[r2SCAN on HSE06 geometries] monoclinic hafnium oxide, defect pair of a Ca dopant on a Hf site and the Cu interstitial, charge 0, spin 1/2, about C1 symmetry, nucleus: O with 1 Cu at 1.93 Å and 3 Hf at 2.14 to 2.21 Å, 1.93 Å from the atom with the most spin: ¹⁷O C_Q = -3.17 MHz, atomic spin population (Voronoi partitioning) = 0.098 electrons